lutetium disilicide in Cmcm; r²SCAN; magnetization M 0.00 μB per atom
La3SiN in Pnma; GGA-PBEsol; magnetization M 0.00 μB per atom
Cl8 Na2 Ti3 in R-3m; r2SCAN+U (remark: the magnetic order is undecided); magnetization M 0.15 μB per atom
Hg3 Y1 in P63/mmc; r²SCAN; magnetization M 0.00 μB per atom
Co2CrGa Heusler alloy; r²SCAN; magnetization M 0.78 μB per atom; vs lab value: saturation moment per atom = 0.752 μB (spontaneous moment from magnetization)
ordered Sn0.75Ge0.25O2 in P3221; r²SCAN; magnetization M 0.00 μB per atom
Er1 Na1 O6 Ti2 in Pmc21; r2SCAN+rVV10 (remark: 4f moments left out); magnetization M 0.00 μB per atom
Au2 Ge1 P2 in C2/m; r²SCAN; magnetization M 0.00 μB per atom
In5 Os2 Zr4 in P2/m; r²SCAN; magnetization M 0.00 μB per atom
TbFeO3 in Pnma; r2SCAN+U (remark: 4f moments left out); magnetization M 0.00 μB per atom
Zr3Ru4In in Im-3m; r²SCAN; magnetization M 0.00 μB per atom
pseudobrookite-type Sc2TiO5; r2SCAN+rVV10; magnetization M 0.00 μB per atom
zircon-type terbium vanadate; r²SCAN (remark: 4f moments left out); magnetization M 0.00 μB per atom
Ca1 Ho2 Zn3 in P4/mmm; r²SCAN (remark: 4f moments left out); magnetization M 0.00 μB per atom
Au1 Te3 Y4 in Pm-3m; r2SCAN+rVV10; magnetization M 0.15 μB per atom
SrPd3Ga2 in P6/mmm; r²SCAN; magnetization M 0.00 μB per atom
scandium aluminate perovskite in Pnma; PBE0; magnetization M 0.00 μB per atom
magnesium cyanamide in R-3m; r2SCAN+rVV10; magnetization M 0.00 μB per atom
zirconium silicon telluride in P4/nmm; rev-vdW-DF2; magnetization M 0.00 μB per atom
F1 O3 Tb1 Ti1 in C2/m; HSEsol (remark: 4f moments left out); magnetization M 0.00 μB per atom
Ca1 Cu2 O2 in I41/amd; r²SCAN; magnetization M 0.00 μB per atom
Cd1 Cs1 Gd1 Te3 in Cmcm; r2SCAN+rVV10; magnetization M 0.00 μB per atom
Al2 Ni5 Zn1 in Pbam; r2SCAN+rVV10; magnetization M 0.00 μB per atom
S2 Ta3 in I4/mmm; vdW-DF-cx; magnetization M 0.00 μB per atom